N on O's site with added H near the interface of amorphous SiO2 on amorphous InGaZnO4, 3.0 Å into the amorphous InGaZnO4 from interface 1 / HISS (remark: one site in one model; one charge is only metastable; the glass itself may hold the carrier; the passivant doesn't stay bonded at the defect; includes a wider rearrangement of the stack; an unsure charge correction; its depth differs with its charge; the same calculation in HSE06 missed its lab check) / transition level above valence band of amorphous InGaZnO4 (+5/+4): 3.60 eV
extra O atom at an interstitial site near the amorphous Al2O3/amorphous InGaZnO4 interface, 3.0 Å into the amorphous InGaZnO4 from interface 2, bonded to 1 In + 1 O + 1 Zn at charge 0, bonded to 1 Al + 2 In + 1 Zn at charge -2 / HSE06 (remark: one site in one model; a metastable level; includes a wider rearrangement of the stack; not converged with the cell's size; its depth differs with its charge; this method missed its lab check) / transition level above valence band of amorphous InGaZnO4 (-1/-2): 1.09 eV / transition level below conduction band of amorphous InGaZnO4 (-1/-2): 1.54 eV / transition level above valence band of amorphous Al2O3 (-1/-2): 0.99 eV / transition level below conduction band of amorphous Al2O3 (-1/-2): 4.45 eV